Simulation summary

amorphous indium-gallium oxide (1:2 In:Ga), O atom (of a hydroxyl; neighbours Ga at 1.94 Å (which has 4 O), Ga at 2.04 Å (6 O), In at 2.46 Å (3 O); H at 0.982 Å; 0.98 Å from the defect) at interstitial H (charge -1; as a hydroxyl; nearest metals Ga at 2.5 Å, Ga at 2.6 Å, In at 2.9 Å, In at 3.1 Å and Ga at 3.3 Å)
functional: LAK on r²SCAN geometries
remark: such values missed their lab check; a learned potential made the glass; it may ionize in a larger cell; metals trap two of the electrons, and in HSE06 such forms are almost never as stable as charge +1; the sign means little, as η is near 1
NQCC C_Q for ¹⁷O: -5.41 MHz
η_Q: 0.85